With rev-vdW-DF2, we obtain for cyclo[C(CHC)CHCHCHCH] adsorbed on Rh(111) precovered with 4.0 CO per nm² (periodic surface cell of 1.01 square nanometres) an adsorbate net charge from Bader charge analysis of -0.24 e, a work function change upon adsorption, ΔΦ of -0.96 eV and an upper end of the adsorbate's harmonic vibrational spectrum of 3119 cm-1.
With rev-vdW-DF2, we obtain for surface-bound CH3CC on silicon-terminated NiSi2(111) an adsorbate net charge from Bader charge analysis of -1.44 e, a Δφ on adsorption at 1.15 nm² per adsorbate of -0.25 eV and an upper end of the adsorbate's harmonic vibrational spectrum of 3003 cm-1.
Calculations on CH3CHCH* on Al-terminated θ-CuAl2(001) with rev-vdW-DF2 yield an adsorbate net charge from Bader charge analysis of -2.00 e, a Δφ on adsorption at 1.46 nm² per adsorbate of 0.05 eV and an upper end of the adsorbate's harmonic vibrational spectrum of 2969 cm-1.
Calculations on SiH3(NMe2) adsorbed on bare β-Si3N4(0001) (non-dissociative adsorption, θ = 0.67 nm⁻²) with r2SCAN+rVV10 (remark: the surface is metastable, as it has a lower form; at best metastable, as a reacted form is lower in r2SCAN+rVV10) yield a Q_Bader(adsorbate), net of 0.01 e and a change in vacuum level on adsorption of -0.92 eV.
Calculations on Ti(N(CH3)2)2(C2H4)Cl adsorbed on Al-terminated Al3Ti(110) with rev-vdW-DF2 yield an adsorbate net charge from Bader charge analysis of -1.66 e, a Δφ on adsorption at 1.87 nm² per adsorbate of -0.26 eV and an upper end of the adsorbate's harmonic vibrational spectrum of 3087 cm-1.
With r2SCAN+rVV10, we obtain for octafluorocyclobutane adsorbed on a free monolayer of h-BN (non-dissociative adsorption, θ = 0.74 nm⁻²) a Q_Bader(adsorbate), net of -0.03 e and a change in vacuum level on adsorption of -0.04 eV.
With rev-vdW-DF2, we obtain for atomic I adsorbed on Si-terminated PtSi(011) (axes b < a < c) precovered with 3.8 CH2CHCH2 per nm² (periodic surface cell of 1.58 square nanometres) an adsorbate net charge from Bader charge analysis of -0.44 e, a work function change upon adsorption, ΔΦ of 0.26 eV and an upper end of the adsorbate's harmonic vibrational spectrum of 123 cm-1.
Calculations on TiCl4 on anatase TiO2(101) fluorinated to 5.2 nm⁻² terminal F plus 5.2 nm⁻² bridging F (non-dissociative adsorption, θ = 0.86 nm⁻²) with r2SCAN+rVV10 yield a Q_Bader(adsorbate), net of 0.04 e and a change in vacuum level on adsorption of -0.07 eV.
Calculations on Ru(dmbd)(CO)2 adsorbed on Al-terminated RuAl(100) (dmbd: 2,3-dimethylbutadiene) with rev-vdW-DF2 yield an adsorbate net charge from Bader charge analysis of -1.98 e, a Δφ on adsorption at 1.61 nm² per adsorbate of 0.29 eV and an upper end of the adsorbate's harmonic vibrational spectrum of 3056 cm-1.
With rev-vdW-DF2, we obtain for Co(CH3CH(CH3)NCHCNCH(CH3)CH3) adsorbed on Co/Si-terminated CoSi(100) precovered with 12.8 Si per nm² (1.56 nm² cell) an adsorbate net charge from Bader charge analysis of -1.32 e, a work function change upon adsorption, ΔΦ of -0.81 eV and an upper end of the adsorbate's harmonic vibrational spectrum of 3060 cm-1.
With rev-vdW-DF2, we obtain for Sc(CH3C(O)CHC(CH2)O)(acac) adsorbed on Al/Sc-terminated Al3Sc(111) (acac: acetylacetonate) an adsorbate net charge from Bader charge analysis of -1.66 e, a Δφ on adsorption at 2.03 nm² per adsorbate of -0.44 eV and an upper end of the adsorbate's harmonic vibrational spectrum of 3115 cm-1.
Calculations on atomic H on Cl-precovered Mo(110) (7.1 Cl/nm²) (periodic surface cell of 1.12 square nanometres) with rev-vdW-DF2 yield an adsorbate net charge from Bader charge analysis of -0.41 e, a work function change upon adsorption, ΔΦ of 0.11 eV and an upper end of the adsorbate's harmonic vibrational spectrum of 1242 cm-1.